{"formula": "TaTlO4", "sg": "Cmc2_1, orthorhombic", "xc": "DFT-PBEsol", "computed VBM–CBM gap [eV]": 0.8}
{"formula": "Nb2Ta2TiN5", "sg": "R-3m, rhombohedral", "xc": "PET-OMat-S (machine-learned potential)", "softest optical mode frequency at q = 0 (negative if unstable) [cm^-1]": 68.60}